When a Zn atom (bonded to 5 O at 1.99 to 2.23 Å) in amorphous In-Ga-Zn oxide (In:Ga:Zn = 4:1:1) (defect-free, quenched sample 5) is calculated with LAK on r²SCAN geometries (remark: such values missed their lab check; a learned potential made the glass; the sign means little, as η is near 1), the ⁶⁷Zn NMR quadrupolar coupling parameter C_Q is 8.6 MHz.
When a Zn atom (bonded to 4 O and 1 H; to 4 O without the defect; 1.97 Å from the defect) at an O vacancy with one H 2.2 Å away (charge -1; as H on metal; the missing O was bonded to 3 In and 1 Ga; the metals nearest to the vacant site are Ga at 1.6 Å, In at 2.2 Å, In at 2.5 Å, In at 2.5 Å and Ga at 3.4 Å) in amorphous mixed oxide of indium, gallium and zinc in the atomic proportions 2:1:2 is calculated with r²SCAN (remark: such values missed their lab check; a learned potential made the glass; it may ionize in a larger cell; metals trap two of the electrons, and in HSE06 such forms are almost never as stable as charge +1), the ⁶⁷Zn NMR quadrupolar coupling parameter C_Q is 25.5 MHz and the EFG tensor asymmetry is 0.46.
We ran HSE06 on r²SCAN geometries on a Zn atom (bonded to 3 O; to 4 O without the defect; 2.40 Å from the defect) at an O vacancy with one H 3.6 Å away (charge -1; as H on metal; the missing O was bonded to 1 Ga and 3 Zn; the metals nearest to the vacant site are Zn at 1.2 Å, Ga at 1.6 Å, Zn at 2.4 Å, Ga at 3.0 Å and Ga at 3.5 Å) in amorphous mixed oxide of indium, gallium and zinc in the atomic proportions 1:3:2 (remark: such values missed their lab check; a learned potential made the glass; metals trap two of the electrons, and in HSE06 such forms are almost never as stable as charge +1) and found that its ⁶⁷Zn NMR quadrupolar coupling parameter C_Q is 36.6 MHz.
When a Zn atom (bonded to 5 O at 1.98 to 2.16 Å) in amorphous In-Ga-Zn oxide (In:Ga:Zn = 1:1:4) (defect-free, quenched sample 5) is calculated with LAK on r²SCAN geometries (remark: such values missed their lab check; a learned potential made the glass), the ⁶⁷Zn NMR quadrupolar coupling parameter C_Q is -12.1 MHz.
We ran HSE06 on r²SCAN geometries on a Zn atom (bonded to 4 O; 2.83 Å from the defect) at an O vacancy with one H 3.6 Å away (charge -1; as H on metal; the missing O was bonded to 3 In and 1 Ga; the metals nearest to the vacant site are Zn at 1.5 Å, Ga at 1.6 Å, In at 2.5 Å, Zn at 2.8 Å and Zn at 3.5 Å) in amorphous mixed oxide of indium, gallium and zinc in the atomic proportions 3:1:2 (remark: such values missed their lab check; a learned potential made the glass; it may ionize in a larger cell; metals trap two of the electrons, and in HSE06 such forms are almost never as stable as charge +1) and found that its ⁶⁷Zn NMR quadrupolar coupling parameter C_Q is 14.5 MHz.
We ran LAK on r²SCAN geometries on a Zn atom (with a share of the trapped electrons; neighbours O at 1.89 and 1.99 Å; nearest metal Zn at 2.41 Å; 4.13 Å from the defect) at interstitial H (charge -1; as a hydroxyl; nearest metals Ga at 2.4 Å, Ga at 2.6 Å, Zn at 2.6 Å, Zn at 2.8 Å and Zn at 3.0 Å) in amorphous oxide of Ga and Zn in the atomic ratio 1:2 (remark: such values missed their lab check; a learned potential made the glass; metals trap two of the electrons, and in HSE06 such forms are almost never as stable as charge +1) and found that its ⁶⁷Zn NMR quadrupolar coupling parameter C_Q is 48.4 MHz and its EFG tensor asymmetry is 0.41.
When a Zn atom (neighbours O at 1.99, 2.02 and 2.06 Å; H at 1.61 Å; nearest metal Zn at 2.69 Å; 1.61 Å from the defect) at an O vacancy holding one H (charge -1; as H on metal; the missing O was bonded to 2 In and 2 Zn; nearest metals In at 1.4 Å, In at 2.3 Å, Zn at 2.4 Å, Zn at 3.1 Å and Zn at 3.1 Å) in amorphous mixed oxide of indium, gallium and zinc in the atomic proportions 2:1:3 is calculated with LAK on r²SCAN geometries (remark: such values missed their lab check; a learned potential made the glass; it may ionize in a larger cell; metals trap two of the electrons, and in HSE06 such forms are almost never as stable as charge +1), the ⁶⁷Zn NMR quadrupolar coupling parameter C_Q is -20.5 MHz and the EFG tensor asymmetry is 0.74.
We ran r²SCAN on a Zn atom (neighbours O at 1.92, 1.96 and 1.97 Å; H at 1.73 Å; nearest metal Zn at 2.86 Å; 1.73 Å from the defect) at interstitial H (charge -1; as H on metal; nearest metals Zn at 1.7 Å, In at 1.9 Å, Zn at 2.9 Å, Zn at 3.3 Å and Zn at 3.4 Å) in amorphous In-Zn oxide (In:Zn = 1:1) (remark: such values missed their lab check; a learned potential made the glass; usually not the lowest form at this charge; includes a lasting rearrangement of the glass) and found that its ⁶⁷Zn NMR quadrupolar coupling parameter C_Q is 14.1 MHz and its EFG tensor asymmetry is 0.82.
When a Zn atom (bonded to 4 O; 2.50 Å from the defect) at an O vacancy (charge +2; the missing O was bonded to 1 In and 2 Zn; nearest metals Zn at 2.2 Å, In at 2.2 Å, Zn at 2.2 Å, Zn at 2.5 Å and Zn at 2.8 Å) in amorphous oxide of In and Zn in the atomic ratio 1:3 is calculated with r²SCAN (remark: such values missed their lab check; a learned potential made the glass), the ⁶⁷Zn NMR quadrupolar coupling parameter C_Q is 17.2 MHz and the EFG tensor asymmetry is 0.39.
We ran r²SCAN on a Zn atom (bonded to 4 O; 2.87 Å from the defect) at interstitial H (charge +1; as a hydroxyl; nearest metals Zn at 2.2 Å, In at 2.5 Å, In at 2.7 Å, Zn at 2.8 Å and Zn at 2.9 Å) in amorphous In-Zn oxide (In:Zn = 1:2) (remark: such values missed their lab check; a learned potential made the glass) and found that its ⁶⁷Zn NMR quadrupolar coupling parameter C_Q is 21.3 MHz and its EFG tensor asymmetry is 0.65.
We ran LAK on r²SCAN geometries on a Zn atom (bonded to 4 O; 3.82 Å from the defect) at interstitial H (charge +1; as a hydroxyl; nearest metals Ga at 2.2 Å, Zn at 2.3 Å, Zn at 2.3 Å, Zn at 2.7 Å and Zn at 2.8 Å) in amorphous mixed oxide of indium, gallium and zinc in the atomic proportions 1:3:6 (remark: such values missed their lab check; a learned potential made the glass; includes a lasting rearrangement of the glass) and found that its ⁶⁷Zn NMR quadrupolar coupling parameter C_Q is -21.3 MHz.
When a Zn atom (bonded to 5 O; to 4 O without the defect; 3.79 Å from the defect) at an O vacancy holding one H (charge -1; as H on metal; the missing O was bonded to 2 In and 2 Zn; nearest metals In at 1.7 Å, In at 2.0 Å, Zn at 2.3 Å, Zn at 2.9 Å and Ga at 3.6 Å) in amorphous mixed oxide of indium, gallium and zinc in the atomic proportions 5:1:3 is calculated with r²SCAN (remark: such values missed their lab check; a learned potential made the glass; it may ionize in a larger cell; metals trap two of the electrons, and in HSE06 such forms are almost never as stable as charge +1), the ⁶⁷Zn NMR quadrupolar coupling parameter C_Q is -16.7 MHz and the EFG tensor asymmetry is 0.85.